compound, space group, case, method, local moment on the solute [μB], change in the total moment from the defect [μB]
α-Co, -, Sc_Co defect, DFT (PBEsol), -0.2, -4.0
fcc Ir, Fm-3m, Mn on Ir's site, DFT (r2SCAN), 3.4, 2.5
Ni, Fm-3m, "H_i defect, at the lowest point of the migration energy curve", DFT (PBEsol), 0.0, -0.7
face-centered cubic Ag, -, "V_Ag-Ti_Ag associate, at the lowest point of the migration energy curve", DFT (PBEsol), 0.9, 1.4
Au, Fm-3m, Re on Au's site, DFT (r2SCAN), 2.1, 2.6
bcc Fe, Im-3m, Ti_Fe defect, DFT (PBEsol), -0.5, -3.6